According to WC, Ti₅Si (space group Cmmm) has a density of states within about 0.4 eV of the Fermi level of 1.307 states/eV per atom.
According to PBEsol, a neutral vacancy on the niobium sublattice (VNb) (site 3 of 3) in Nb₅WC₂N₄ (space group Imm2) (24-atom cell, chemical potentials of the pure elements) has a formation energy of 5.37 eV.
According to vdW-DF-cx, the (11-20) surface plane of InBiTe₂ (space group R-3m) (6.7-Å-thick slab) has a computed band gap of 0.00 eV.
At the r2SCAN level, Ga₂SbS₄ (space group I4/m) shows a formation energy of -0.52 eV/atom.
According to PBEsol, Fe₇Si (space group I4/mmm) has a density of states within about 0.2 eV of the Fermi level of 0.932 states/eV per atom, a spin polarisation near the Fermi level of 25.83 %, a shear modulus (Hill average) of 106.3 GPa, a Young's modulus (Hill average) of 273.4 GPa, an elastic constant C11 of 381.3 GPa and an elastic constant C12 of 71.52 GPa.
According to PBEsol, Sr₂Pt₃AuSi₄ (space group P-4m2) has a density of states within about 0.4 eV of the Fermi level of 0.425 states/eV per atom.
According to HSE06, a substitutional copper impurity at the magnesium site (CuMg) in CaMgTi₂O₆ (space group R3) (site fraction 1/4) has a computed gap between filled and empty levels of 2.907 eV, a net spin moment of the cell of 1 μB and a largest spin moment on one atom of 0.799 μB.
According to optB86b-vdW, LaCo₂As₂ (space group I4/mmm) (remark: doubtful: it includes the strain energy of another functional's geometry) has a formation energy of -0.77 eV/atom.
According to PBEsol, the (110) surface plane of Ta₄NbMo₅ (space group P4/mmm) (4.5-Å-thick slab) (remark: doubtful) has a density of states within about 0.2 eV of the Fermi level of 1.469 states/eV per atom.
At the AM05 level, the (010) surface plane of MgHgS₂ (space group Pna2₁) (4.1-Å-thick slab) shows an ionization potential of 6.13 eV.
At the r2SCAN level, the (11-20) surface of Cr2MoVN4 (space group P-6m2) (6.9 Å film) (remark: doubtful) shows a density of states within about 0.2 eV of the Fermi level of 0.375 states/eV per atom and a spin polarisation near the Fermi level of 62.21 %.
According to HSE06, a (110) film of Zr₃AlN (~10 Å thick, outermost Al replaced by In) has a density of states within about 0.2 eV of the Fermi level of 0.580 states/eV per atom.